DFT results

Within PBEsol, layered hexagonal Al₀.₇₅Sc₀.₂₅N with Si donors on 6.25% of the cation sublattice and compensating metal-site vacancies on 2.08% of it, flat layers imposed (Al₃₂Sc₁₂Si₃N₄₈ SQS supercell, one configuration, coherent with wurtzite (0001) at 0% biaxial strain) (remark: not checked against measurements) is found to have an energy relative to the wurtzite film of 243.8 meV per formula unit.

Within PBEsol, Ca-Hf co-doped h-BN-like GaN (8.33% Ca, 8.33% Hf of cation sites), constrained to be planar (Ga₄₀Ca₄Hf₄N₄₈ SQS supercell, one configuration, coherent with wurtzite (0001) at 0% biaxial strain) (remark: not checked against measurements) is found to have an energy relative to the wurtzite film of 415.1 meV per formula unit.

Be-substituted ZnO in the layered hexagonal phase, kept flat, with Be at 25% cation-site occupancy (Zn₃₆Be₁₂O₄₈ SQS supercell, one configuration, coherent with wurtzite (0001) at +1% biaxial strain) was studied in LDA (remark: not checked against measurements), where its energy relative to the wurtzite film equals 226.2 meV per formula unit.

Within r2SCAN+rVV10, layered hexagonal (held flat) AlN with Mg on 8.33% of the cation sites and Si on 8.33% of the cation sites (clamped to the wurtzite phase's (0001) plane at +1% biaxial strain, one quasi-random Al40Mg4Si4N48 cell) (remark: not checked against measurements) is found to have an energy relative to the wurtzite film of 346.4 meV per formula unit.

Within HSE06 on r2SCAN+rVV10 geometries, Ca-Hf co-doped h-BN-like AlN (16.7% Ca, 16.7% Hf of cation sites), constrained to be planar (Al₃₂Ca₈Hf₈N₄₈ SQS supercell, one configuration, coherent with wurtzite (0001) at -1% biaxial strain) (remark: not checked against measurements) is found to have an energy relative to the wurtzite film of 375.5 meV per formula unit.